| Crystal | Space group | Case | Functional | Remark | Result |
|---|---|---|---|---|---|
| CaWO4 (calcium wolframate) | P2/c | (0 1 0)-oriented surface, d_slab = 17.3 Å | HSE | - | average nearest-neighbor distance ⟨dNN⟩ 1.888 Å; film thickness measured between the outermost atomic centers 16.09 Å; separation of the closest pair of atoms 1.753 Å |
| K2PuCl6 | C2/m | (1 1 0)-oriented surface, d_slab = 17.6 Å | GGA-PBEsol | - | average nearest-neighbor distance ⟨dNN⟩ 2.695 Å; film thickness measured between the outermost atomic centers 14.71 Å; separation of the closest pair of atoms 2.562 Å |
| ordered Zr0.8Ti0.2C | I4/mmm | (0 0 1)-oriented surface, d_slab = 11.5 Å | r²SCAN | - | average nearest-neighbor distance ⟨dNN⟩ 2.262 Å; film thickness measured between the outermost atomic centers 9.209 Å; separation of the closest pair of atoms 2.225 Å |
| CoAl5 | P-3m1 | (10-10) surface, 4.9 Å film | r²SCAN | - | average nearest-neighbor distance ⟨dNN⟩ 2.522 Å; film thickness measured between the outermost atomic centers 4.461 Å; separation of the closest pair of atoms 2.370 Å |
| Ti2MoAl3 | - | (100) film, about 8 Å thick (on the ordered crystal's own axes), with Si for the outermost Al | GGA-PBEsol | - | average nearest-neighbor distance ⟨dNN⟩ 2.587 Å; thickness between the outermost atoms 6.087 Å; distance from a substituted site to the nearest host atom in the film 2.591 Å |
| Ti2W3 | - | (0001) film, about 9 Å thick ({111} on the underlying cubic axes), with Ge for the outermost Ti | GGA-PBEsol | - | average nearest-neighbor distance ⟨dNN⟩ 2.605 Å; thickness between the outermost atoms 7.790 Å; distance from a substituted site to the nearest host atom in the film 2.638 Å |
| MgHg2Se3 | Imm2 | (100) surface, 10.8 Å film | HSE | - | average nearest-neighbor distance ⟨dNN⟩ 2.578 Å; film thickness measured between the outermost atomic centers 9.083 Å; separation of the closest pair of atoms 2.513 Å |
| Cd2HgSeTe2 | Cm | (0 1 0)-oriented surface, d_slab = 4.5 Å | HSE | - | average nearest-neighbor distance ⟨dNN⟩ 2.651 Å; film thickness measured between the outermost atomic centers 2.983 Å; separation of the closest pair of atoms 2.578 Å |
| ordered Mg0.25Zn0.75O | I4/mmm | (1 0 0)-oriented surface, d_slab = 6.4 Å | HSE | - | average nearest-neighbor distance ⟨dNN⟩ 2.108 Å; film thickness measured between the outermost atomic centers 4.308 Å; separation of the closest pair of atoms 2.063 Å |
| YGaGe | P3m1 | (11-20)-oriented surface, d_slab = 10.3 Å | r²SCAN | doubtful: the cell's symmetry or starting geometry may have kept it from a lower structure | average nearest-neighbor distance ⟨dNN⟩ 2.675 Å; film thickness measured between the outermost atomic centers 9.069 Å; separation of the closest pair of atoms 2.408 Å |
| CaPd2In7 | I4/mmm | (1 0 0)-oriented surface, d_slab = 9.2 Å | r²SCAN | - | average nearest-neighbor distance ⟨dNN⟩ 2.839 Å; film thickness measured between the outermost atomic centers 7.654 Å; separation of the closest pair of atoms 2.625 Å |
| Al5PSb4 | R3m | (11-20) surface, 4.3 Å film | HSE | - | average nearest-neighbor distance ⟨dNN⟩ 2.516 Å; film thickness measured between the outermost atomic centers 2.858 Å; separation of the closest pair of atoms 2.292 Å |
| CsCo2S2 | I4/mmm | (101) surface, 10.7 Å film | r²SCAN | - | average nearest-neighbor distance ⟨dNN⟩ 2.493 Å; film thickness measured between the outermost atomic centers 10.09 Å; separation of the closest pair of atoms 2.188 Å |
| MgCu3Zn2 | P63/mmc | (10-10)-oriented surface, d_slab = 3.6 Å | r²SCAN | - | average nearest-neighbor distance ⟨dNN⟩ 2.456 Å; film thickness measured between the outermost atomic centers 2.311 Å; separation of the closest pair of atoms 2.371 Å |
| Co2PtNiCu4 | P3m1 | (11-20)-oriented surface, d_slab = 3.8 Å | r²SCAN | - | average nearest-neighbor distance ⟨dNN⟩ 2.382 Å; film thickness measured between the outermost atomic centers 2.658 Å; separation of the closest pair of atoms 2.171 Å |
| Ru2CoNiAl4 | I4/mmm | (1 0 0)-oriented surface, d_slab = 8.3 Å | r²SCAN | - | average nearest-neighbor distance ⟨dNN⟩ 2.472 Å; film thickness measured between the outermost atomic centers 6.307 Å; separation of the closest pair of atoms 2.388 Å |
| Ca2Pd2Ga | C2/c | (1 0 0)-oriented surface, d_slab = 14.3 Å | r²SCAN | - | average nearest-neighbor distance ⟨dNN⟩ 2.695 Å; film thickness measured between the outermost atomic centers 12.74 Å; separation of the closest pair of atoms 2.483 Å |
| CePd2Si2 | I4/mmm | (100) surface, 8.3 Å film | GGA-PBEsol | - | average nearest-neighbor distance ⟨dNN⟩ 2.516 Å; film thickness measured between the outermost atomic centers 6.355 Å; separation of the closest pair of atoms 2.319 Å |
| Rh6CuAl5 | Cmmm | (0 1 0)-oriented surface, d_slab = 6.3 Å | r²SCAN | - | average nearest-neighbor distance ⟨dNN⟩ 2.532 Å; film thickness measured between the outermost atomic centers 4.295 Å; separation of the closest pair of atoms 2.517 Å |
| SrCa2Ir | Cmcm | (0 0 1)-oriented surface, d_slab = 13.8 Å | r²SCAN | - | average nearest-neighbor distance ⟨dNN⟩ 2.968 Å; film thickness measured between the outermost atomic centers 12.72 Å; separation of the closest pair of atoms 2.873 Å |
| MgRuCoGe | F-43m | (1 1 0)-oriented surface, d_slab = 18.8 Å | r²SCAN | - | average nearest-neighbor distance ⟨dNN⟩ 2.528 Å; film thickness measured between the outermost atomic centers 17.60 Å; separation of the closest pair of atoms 2.436 Å |
| TiNbMnRu | F-43m | (1 1 0)-oriented surface, d_slab = 6.5 Å | r²SCAN | doubtful | average nearest-neighbor distance ⟨dNN⟩ 2.607 Å; film thickness measured between the outermost atomic centers 4.491 Å; separation of the closest pair of atoms 2.518 Å |
| NbSeI | F-43m | (0 0 1)-oriented surface, d_slab = 10.7 Å | r²SCAN | - | average nearest-neighbor distance ⟨dNN⟩ 2.667 Å; film thickness measured between the outermost atomic centers 8.609 Å; separation of the closest pair of atoms 2.454 Å |
| GdPtSi | - | (110) film, about 7 Å thick, with Pd for the outermost Pt | GGA-PBEsol | - | average nearest-neighbor distance ⟨dNN⟩ 2.559 Å; thickness between the outermost atoms 5.692 Å; distance from a substituted site to the nearest host atom in the film 2.331 Å |
| WRhPt | I4mm | (1 1 0)-oriented surface, d_slab = 9.7 Å | r²SCAN | - | average nearest-neighbor distance ⟨dNN⟩ 2.627 Å; film thickness measured between the outermost atomic centers 7.809 Å; separation of the closest pair of atoms 2.541 Å |
| FePtNi2 | I4/mmm | (100) surface, 5.5 Å film | GGA-PBEsol | - | average nearest-neighbor distance ⟨dNN⟩ 2.497 Å; film thickness measured between the outermost atomic centers 3.623 Å; separation of the closest pair of atoms 2.468 Å |
| Sc3PdNi2 | P4/mmm | (1 1 0)-oriented surface, d_slab = 4.5 Å | r²SCAN | - | average nearest-neighbor distance ⟨dNN⟩ 2.500 Å; film thickness measured between the outermost atomic centers 2.392 Å; separation of the closest pair of atoms 2.446 Å |
| K2NiF6 (dipotassium hexafluoronickelate) | Fm-3m | (1 1 0)-oriented surface, d_slab = 11.4 Å | HSE | - | average nearest-neighbor distance ⟨dNN⟩ 1.994 Å; film thickness measured between the outermost atomic centers 10.93 Å; separation of the closest pair of atoms 1.758 Å |
| RbK3Na2As2 | P3m1 | (11-20)-oriented surface, d_slab = 5.3 Å | HSE | - | average nearest-neighbor distance ⟨dNN⟩ 3.133 Å; film thickness measured between the outermost atomic centers 3.551 Å; separation of the closest pair of atoms 2.785 Å |
| CrAl | - | (110) film, about 11 Å thick, with Ga for the outermost Al | GGA-PBEsol | doubtful | average nearest-neighbor distance ⟨dNN⟩ 2.408 Å; thickness between the outermost atoms 9.872 Å; distance from a substituted site to the nearest host atom in the film 2.585 Å |
| Pb4GeTe5 | I4 | (1 1 0)-oriented surface, d_slab = 7.1 Å | HSE | - | average nearest-neighbor distance ⟨dNN⟩ 2.956 Å; film thickness measured between the outermost atomic centers 5.379 Å; separation of the closest pair of atoms 2.779 Å |
| MgBiS2Br | - | (100)-cut slab, film thickness ~13 Å, plane indexed on the ordered lattice, In replacing the outermost Bi atoms | GGA-PBEsol | - | average nearest-neighbor distance ⟨dNN⟩ 2.495 Å; thickness between the outermost atoms 12.07 Å; distance from a substituted site to the nearest host atom in the film 2.410 Å |